Calculated properties

HfF4(100) with one added HfF4 unit, reaction Hf* + 4 F* + 2 HBr(g) → HfF2Br2(g) + 2 HF(g) at the added Hf atom (originally bonded to 6 F), 1.52 nm² cell
functional: HSE06-D3(BJ)//r2SCAN+rVV10
remark: r2SCAN+rVV10 missed its lab check on which materials etch
overall ΔE per removed atom: 1.91 eV

zinc-blende GaP (F-43m), Sn on Ga's site, charge +1, no free-carrier scattering, 1e20 defects/cm³
functional: r2SCAN + T-matrix and Boltzmann transport
remark: this method missed its lab check on dopants that give free carriers
LTC at 300 K with the defect modelled solely by its mass difference ΔM: 59.0 W/(m K)

Ru2Al3 (I4/mmm), Co dopant on an Al site (Co(Al)), Al 2a site
functional: RPBE
remark: it's magnetic in only some functionals
Co defect site moment along the supercell's total magnetic moment: 1.75 μ_B

fcc-Rh(111) + 1 S adatom/cell, slab cell with in-plane area A = 100 Å^2
functional: PBEsol + Boltzmann transport
remark: the same calculation in r2SCAN missed its lab check
degree of diffuse electron scattering, 1 - p (0 when purely specular): 0.781
excess resistivity × film thickness per surface, thick-film limit: 4.08 μΩ cm nm
σd (diffuse scattering, per defect): 15.8 Å²
Δ(ρt) relative to the clean surface, per defect per nm²: 0.83 μΩ cm nm

glassy HfSiO4, reaction Hf-O + H2 → Hf-H + H-O of one molecule with one Hf-O bond, single 2.1 Å bond picked for low TS energy, attacked Hf 5-fold coordinated by O, leaving O 3-fold coordinated by Hf with its other bonds at 97° and 108° to this one
functional: rev-vdW-DF2 on r2SCAN+rVV10 geometries
remark: not checked against measurements; a learned potential made the glass; the search is unsure in glasses with a metal
energy of the pre-reaction complex relative to the gas-phase molecule and the bare glass: 0.00 eV

the gas-phase reaction GeH2I2 → GeHI2 + H
functional: r2SCAN-D4//PBE0-D3(BJ)
bond dissociation energy at 298 K (as an enthalpy): 302.2 kJ mol⁻¹

sinoite (Si2N2O), vacancy-O pair (Va(N)–O(N)), charge -1, spin 1/2, about C1 symmetry, nucleus: Si with 1 O at 1.64 Å and 3 N at 1.69 to 1.75 Å, 3.31 Å from the atom with the most spin
functional: DD-PBE0 on HSE06 geometries
spin-up minus spin-down electron count in the atom's Voronoi cell: 0.020 electrons

amorphous SiO2 film surface with an areal OH density of 4.1/nm², reaction O-H* + Ru(EtCp)(NC4H4) → O-Ru(EtCp)* + pyrrole (Ru(EtCp)(NC4H4) = (ethylcyclopentadienyl)(pyrrolyl)ruthenium), 1.45 nm² supercell, gas pressure 10 Pa
functional: transition-state theory on optB88-vdW//r2SCAN+rVV10
remark: r2SCAN+rVV10 missed its lab check on sticking probabilities; a lower path may exist; one patch of a glass that a learned potential made; the slab has a lower form
activation energy of the reaction from the adsorbed state, from the local Arrhenius slope at 250 °C: 0.96 eV
log10(k/s⁻¹) from the adsorbed state at 250 °C: 3.3
base-10 logarithm of the reverse rate coefficient in s⁻¹ at 250 °C: 9.3
decadic logarithm of the reaction probability per incident molecule at 250 °C: -2.4

gas-phase dissociative ionization e⁻ + Ru(CO)3(PMe3) → Ru(CO)3 + PMe3⁺ + 2 e⁻
functional: PBE0-D3(BJ)//ωB97X-D3(BJ)
remark: not checked against measurements
thermochemical threshold at 0 K: 9.81 eV

amorphous In-Zn-O with In:Zn = 2:1, O atom (neighbours In at 2.07 Å (which has 5 O), In at 2.07 Å (4 O), In at 2.25 Å (5 O); 2.17 Å from the defect) at an O vacancy holding one H (charge 0; as H on metal; the missing O was bonded to 4 In; nearest metals In at 2.0 Å, In at 2.2 Å, In at 2.2 Å, In at 2.7 Å and Zn at 3.6 Å)
functional: r2SCAN
remark: not checked against measurements; a learned potential made the glass; it may ionize in a larger cell; this form is never the stable one in HSE06
¹⁷O Fermi contact term: -59.0 MHz
principal ¹⁷O HFCC (smallest in magnitude): -45.1 MHz
oxygen-17 principal hyperfine parameter A of intermediate magnitude: -45.5 MHz
¹⁷O hyperfine tensor eigenvalue of greatest magnitude: -86.4 MHz

pristine (0001) face of the α polymorph of Al2O3, ordered monolayer of the amine C12H27N (R-NH2 → RNH2*, R = dodecyl)
functional: optB88-vdW on rev-vdW-DF2 geometries
remark: not checked against measurements; a small difference, which magnifies errors
differential reaction energy per molecule from 2.56 to 3.41 molecules/nm² (negative = favorable): -2.9 eV
differential reaction energy per molecule from 3.41 to 5.11 molecules/nm² (negative = favorable): -2.3 eV

glassy Al3O3N, one Ar atom, at one cell's bottleneck, in a ring of 6 Al, 2 N and 4 O atoms, centred 0.66 Å from the nearest atom of the undisturbed glass, closest contact Ar to Al 2.27 Å, at the transition state
functional: r2SCAN+rVV10
remark: a learned potential made the glass; bonds of the glass change
highest harmonic vibrational wavenumber of the guest in the rigid glass: 380 1/cm
2nd highest harmonic vibrational wavenumber of the guest in the rigid glass: 220 1/cm

W (110), bare, Mo(C6H6)2 adsorbed on a full inhibitor layer of (dimethylamino)trimethylsilane (bound by SiMe3(NMe2) → SiC5H14N* + ½ H2; 2.0 per nm²), 1.48 nm² periodic slab model
functional: optB88-vdW//r2SCAN+rVV10
remark: not checked against measurements; a structure isn't fully relaxed; it binds more strongly between the inhibitors; the adsorbed precursor has a lower state, perhaps behind a barrier
adsorption energy for molecular (undissociated) adsorption, negative if favorable: -0.67 eV

HfZrO4 (Pc), C on O's site next to interstitial H, polar orthorhombic phase, Hf and Zr in alternate (001) planes, charge -1, on the O site with 2 Hf at 2.12 to 2.24 Å and 2 Zr at 2.15 to 2.26 Å, atom: C with 1 H at 1.10 Å, 2 Hf at 2.18 to 2.20 Å, 2 Zr at 2.20 to 2.22 Å and 6 O at 2.62 to 2.82 Å, part of the defect
functional: r2SCAN
ground-state partial charge on carbon from Bader analysis: -1.48 e

O vacancy with extra NH, near the a-HfO2/a-In2O3 interface, in the amorphous HfO2, 5.4 Å away from interface 1
functional: TASK
remark: one site in one model; a metastable level in HSE06; the passivant doesn't stay bonded at the defect; a nearby site is lower; a lower state of another sort isn't counted; includes a wider rearrangement of the stack; the same calculation in HSE06 missed its lab check
(+3/+2) charge transition level above the a-In2O3 VBM: 0.83 eV
(+2/+1) charge transition level above the a-In2O3 VBM: 0.64 eV

β-Ga2O3 (C2/m) with Ge on 2.5% of the Ga sites (9.5×10²⁰ cm⁻³), periodic array of neutral dopants, site beside 4 O, at the undoped r2SCAN lattice, site symmetry m, no spin-orbit coupling
functional: r2SCAN
remark: not checked against measurements; another form is close in energy, and other methods may prefer it
Fermi energy EF above the conduction-band minimum (CBM): 1.035 eV